cubic IrNiCuAl (space group F-43m, no. 216)
functional: MACE-MPA-0 (machine-learned potential)
lowest ω_opt(Γ) (< 0 if imaginary): 155.8 cm⁻¹

rhombohedral AlBNAs (space group R3m, no. 160), under biaxial strain of -1% in the (11-20) plane
functional: DFT (PBEsol)
E_strain: 2.991 meV/atom
⟨σ∥⟩ (tension positive): -3.827 GPa

triclinic SnPbGe₂Si₈ (space group P1, no. 1)
functional: DFT-LDA
average volume per atom: 22.0 A^3/atom

Ba2ZnTe2F2 (space group P-4m2)
functional: hybrid DFT (HSE06)
average volume per atom: 27.0 A^3/atom

purple plague (AuAl2) (space group Fm-3m), -0.5% biaxial strain in the (111) plane
functional: DFT (PBEsol)
remark: without LO-TO splitting
highest-frequency Γ mode without LO–TO splitting: 269 cm⁻¹

LuCo4Au (space group F-43m)
functional: DFT (PBEsol)
average volume per atom: 13.3 A^3/atom

monoclinic WMoSe₄ (space group Cm, no. 8), at p = 4 GPa
functional: HSE06+D3
maximum first-shell bond length around tungsten: 2.500 angstrom
volumetric change: -7.701 %

tetragonal Pt₄Ni₃PdSi₄ (space group I-42m, no. 121)
functional: DFT (PBEsol)
formation energy: -0.68 eV/atom

tetragonal Li₂MgSnSe₄ (space group I-4, no. 82)
functional: DFT (PBEsol)
bulk elastic modulus: 32 GPa

MgCd2ZnSe4 (space group Pm)
functional: DFT (PBEsol)
bulk elastic modulus: 53 GPa

orthorhombic NaCu₂PSe₂S₂ (space group Fmm2, no. 42)
functional: r²SCANh
calculated electronic band gap: 2.44 eV

hexagonal KVI₃ (space group P6₃/mmc, no. 194)
functional: hybrid DFT (HSE06)
remark: not the ground state
formation energy: -1.37 eV/atom